{"formula": "AgIn2Sn", "sg": "P-3m1", "xc": "r2SCAN", "mean Bader basin volume (Ag) [Å³]": 22.2, "mean Bader basin volume (In) [Å³]": 25.9, "mean Bader basin volume (Sn) [Å³]": 29.1}
{"formula": "LaPt2Al5", "sg": "#71", "xc": "r2SCAN", "mean Bader basin volume (La) [Å³]": 22.7, "mean Bader basin volume (Pt) [Å³]": 37.5, "mean Bader basin volume (Al) [Å³]": 10.4}
{"formula": "Nb2Pd9Bi", "sg": "P4/mmm", "xc": "r2SCAN", "mean Bader basin volume (Nb) [Å³]": 12.8, "mean Bader basin volume (Pd) [Å³]": 16.3, "mean Bader basin volume (Bi) [Å³]": 20.4}
{"formula": "CsMoF5", "sg": "#15", "xc": "r2SCAN+U", "mean Bader basin volume (Cs) [Å³]": 35.1, "mean Bader basin volume (Mo) [Å³]": 10.7, "mean Bader basin volume (F) [Å³]": 16.6}
{"formula": "ZnGeTeO6", "sg": "#163", "xc": "r2SCAN", "mean Bader basin volume (Zn) [Å³]": 9.3, "mean Bader basin volume (Ge) [Å³]": 6.0, "mean Bader basin volume (Te) [Å³]": 8.4, "mean Bader basin volume (O) [Å³]": 12.2}
{"formula": "ZrFeIrAl", "sg": "#216", "xc": "r2SCAN", "mean Bader basin volume (Zr) [Å³]": 11.8, "mean Bader basin volume (Fe) [Å³]": 14.8, "mean Bader basin volume (Ir) [Å³]": 26.0, "mean Bader basin volume (Al) [Å³]": 6.6}
{"formula": "V2WCr", "sg": "#216", "xc": "r2SCAN", "mean Bader basin volume (V) [Å³]": 10.9, "mean Bader basin volume (W) [Å³]": 19.4, "mean Bader basin volume (Cr) [Å³]": 12.3}
{"formula": "Hf12TiAl3", "sg": "#123", "xc": "r2SCAN", "mean Bader basin volume (Hf) [Å³]": 20.6, "mean Bader basin volume (Ti) [Å³]": 14.8, "mean Bader basin volume (Al) [Å³]": 21.8}
{"formula": "CoAs2Te2O10", "sg": "P-1", "xc": "r2SCAN+U", "mean Bader basin volume (Co) [Å³]": 9.2, "mean Bader basin volume (As) [Å³]": 6.0, "mean Bader basin volume (Te) [Å³]": 14.7, "mean Bader basin volume (O) [Å³]": 11.8}
{"formula": "AcCoGeH", "sg": "#129", "xc": "r2SCAN", "mean Bader basin volume (Ac) [Å³]": 24.8, "mean Bader basin volume (Co) [Å³]": 14.4, "mean Bader basin volume (Ge) [Å³]": 22.7, "mean Bader basin volume (H) [Å³]": 10.4}
{"formula": "Na3LaTb2S6", "sg": "#12", "xc": "r2SCAN", "mean Bader basin volume (Na) [Å³]": 9.5, "mean Bader basin volume (La) [Å³]": 20.7, "mean Bader basin volume (Tb) [Å³]": 16.2, "mean Bader basin volume (S) [Å³]": 33.9}
{"formula": "alpha-ThSi2-type LaSi2", "sg": "I41/amd", "xc": "r2SCAN", "mean Bader basin volume (La) [Å³]": 22.4, "mean Bader basin volume (Si) [Å³]": 21.6}
{"formula": "Pt7AuBi2Sb2", "sg": "#139", "xc": "r2SCAN", "mean Bader basin volume (Pt) [Å³]": 20.3, "mean Bader basin volume (Au) [Å³]": 16.1, "mean Bader basin volume (Bi) [Å³]": 24.4, "mean Bader basin volume (Sb) [Å³]": 23.2}
{"formula": "VCo4Pt", "sg": "#191", "xc": "r2SCAN", "mean Bader basin volume (V) [Å³]": 9.4, "mean Bader basin volume (Co) [Å³]": 11.2, "mean Bader basin volume (Pt) [Å³]": 18.0}
{"formula": "Yb5Rh4Ge10", "sg": "#127", "xc": "r2SCAN", "mean Bader basin volume (Yb) [Å³]": 15.7, "mean Bader basin volume (Rh) [Å³]": 20.1, "mean Bader basin volume (Ge) [Å³]": 20.1}
{"formula": "CaPd4As2", "sg": "P42/mnm", "xc": "r2SCAN", "mean Bader basin volume (Ca) [Å³]": 13.5, "mean Bader basin volume (Pd) [Å³]": 17.6, "mean Bader basin volume (As) [Å³]": 18.6}
{"formula": "La2Rh4PtSb3", "sg": "#115", "xc": "r2SCAN", "mean Bader basin volume (La) [Å³]": 21.3, "mean Bader basin volume (Rh) [Å³]": 20.0, "mean Bader basin volume (Pt) [Å³]": 21.8, "mean Bader basin volume (Sb) [Å³]": 21.5}
{"formula": "Dy2PdGe6", "sg": "#64", "xc": "r2SCAN", "mean Bader basin volume (Dy) [Å³]": 17.0, "mean Bader basin volume (Pd) [Å³]": 19.4, "mean Bader basin volume (Ge) [Å³]": 20.6}
{"formula": "NiAs-type MgTe", "sg": "#194", "xc": "r2SCAN+rVV10", "mean Bader basin volume (Mg) [Å³]": 6.6, "mean Bader basin volume (Te) [Å³]": 45.4}
{"formula": "Sr2NbN3", "sg": "C2/c", "xc": "r2SCAN", "mean Bader basin volume (Sr) [Å³]": 18.3, "mean Bader basin volume (Nb) [Å³]": 11.8, "mean Bader basin volume (N) [Å³]": 18.9}
{"formula": "Cs2RbRhF6", "sg": "Fm-3m", "xc": "r2SCAN", "mean Bader basin volume (Cs) [Å³]": 35.5, "mean Bader basin volume (Rb) [Å³]": 23.0, "mean Bader basin volume (Rh) [Å³]": 11.7, "mean Bader basin volume (F) [Å³]": 15.4}
{"formula": "CH4CsN3", "sg": "#62", "xc": "r2SCAN+rVV10", "mean Bader basin volume (Cs) [Å³]": 33.0, "mean Bader basin volume (C) [Å³]": 4.5, "mean Bader basin volume (N) [Å³]": 15.9, "mean Bader basin volume (H) [Å³]": 3.2}
{"formula": "TaTe3", "sg": "#11", "xc": "r2SCAN+rVV10", "mean Bader basin volume (Ta) [Å³]": 15.4, "mean Bader basin volume (Te) [Å³]": 31.6}
{"formula": "ScZr2NiCu2Ga3", "sg": "#38", "xc": "r2SCAN", "mean Bader basin volume (Sc) [Å³]": 11.1, "mean Bader basin volume (Zr) [Å³]": 14.8, "mean Bader basin volume (Ni) [Å³]": 15.4, "mean Bader basin volume (Cu) [Å³]": 18.2, "mean Bader basin volume (Ga) [Å³]": 17.0}
{"formula": "Yb3SiO", "sg": "#62", "xc": "r2SCAN", "mean Bader basin volume (Yb) [Å³]": 17.1, "mean Bader basin volume (Si) [Å³]": 36.5, "mean Bader basin volume (O) [Å³]": 12.5}
{"formula": "Ag3ZnF8", "sg": "Cm", "xc": "r2SCAN", "mean Bader basin volume (Ag) [Å³]": 16.1, "mean Bader basin volume (Zn) [Å³]": 9.1, "mean Bader basin volume (F) [Å³]": 15.1}
{"formula": "LuTeCl", "sg": "Pmmn", "xc": "r2SCAN+rVV10", "mean Bader basin volume (Lu) [Å³]": 14.9, "mean Bader basin volume (Te) [Å³]": 43.3, "mean Bader basin volume (Cl) [Å³]": 34.4}
{"formula": "InSb2O4Cl", "sg": "#123", "xc": "r2SCAN", "mean Bader basin volume (In) [Å³]": 11.4, "mean Bader basin volume (Sb) [Å³]": 17.5, "mean Bader basin volume (O) [Å³]": 12.2, "mean Bader basin volume (Cl) [Å³]": 26.0}
{"formula": "AgIn12Bi3", "sg": "#123", "xc": "r2SCAN", "mean Bader basin volume (Ag) [Å³]": 22.1, "mean Bader basin volume (In) [Å³]": 26.1, "mean Bader basin volume (Bi) [Å³]": 33.9}
{"formula": "ZnInRhO4", "sg": "#74", "xc": "r2SCAN", "mean Bader basin volume (Zn) [Å³]": 11.5, "mean Bader basin volume (In) [Å³]": 11.1, "mean Bader basin volume (Rh) [Å³]": 11.9, "mean Bader basin volume (O) [Å³]": 12.1}
{"formula": "BaSbF", "sg": "#11", "xc": "r2SCAN+rVV10", "mean Bader basin volume (Ba) [Å³]": 27.3, "mean Bader basin volume (Sb) [Å³]": 40.7, "mean Bader basin volume (F) [Å³]": 17.4}
{"formula": "Y(CO3)2", "sg": "#122", "xc": "r2SCAN", "mean Bader basin volume (Y) [Å³]": 12.0, "mean Bader basin volume (C) [Å³]": 3.1, "mean Bader basin volume (O) [Å³]": 14.3}